With LAK ΔSCF on r²SCAN geometries, we obtain for a Ga atom (neighbours O at 1.84, 1.87, 1.91, 2.01 and 2.10 Å; nearest metal In at 3.04 Å; 2.38 Å from the defect) at an O vacancy (charge +2; the missing O was bonded to 3 In and 1 Ga; nearest metals In at 2.1 Å, Ga at 2.4 Å, In at 2.5 Å, In at 2.7 Å and Ga at 3.3 Å) in amorphous InGaO_x (In/Ga = 3/1) (remark: not checked against measurements; a learned potential made the glass; without the cell's charged background, about 0.2 eV higher per unit of positive charge) a gallium 2p core-level binding energy minus its mean value in the film without defects of 0.16 eV.
Calculations on a Ga atom (with a share of the trapped electrons; neighbours O at 1.86, 1.87 and 1.88 Å; nearest metal Ga at 2.51 Å; 1.58 Å from the defect) at an O vacancy (charge 0; the missing O was bonded to 2 Ga and 1 Zn; nearest metals Ga at 1.6 Å, Ga at 1.8 Å, Zn at 2.5 Å, Zn at 3.0 Å and Zn at 3.4 Å) in amorphous GaZnO_x (Ga/Zn = 1/5) with HSE06 ΔSCF on r²SCAN geometries (remark: not checked against measurements; a learned potential made the glass) yield a gallium 2p core-level binding energy minus its mean value in the film without defects of -0.52 eV.